DFT results

Task: estimate the r²SCAN result for zirconium replacing Hf at the (100) twin boundary in monoclinic HfO2 (substituting for Hf 3.9 Å from the boundary plane, charge state 0, 1 solute per 1.10 nm²) (remark: not checked against measurements).
Answer: E_seg relative to a substitutional site in bulk HfO2 (negative if bound) 0.00 eV